DFT-r2SCAN gives monoclinic Rb2Gd4Cu4S9 in No. 12 (at 300 K) a phonon thermal conductivity of 1.0 W/mK, an isotopically pure lattice thermal conductivity of 1.1 W/mK, a phonon thermal conductivity for a grain size of 100 nm of 0.84 W/mK, a thermal diffusivity due to phonons of 0.60 mm²/s, a ρc_v of 1.75 MJ/(m³ K) and a heat-capacity-weighted anharmonic phonon linewidth as a percentage of frequency of 7.5.